Computed values

cleavage of NH* to H* + N* on Ru(0001) predosed to a coverage of 5.9 NH/nm², slab area 1.02 × 10⁻¹⁴ cm² per cell by RPBE//rev-vdW-DF2 (remark: not checked against measurements) => reaction energy (each species adsorbed separately) -0.10 eV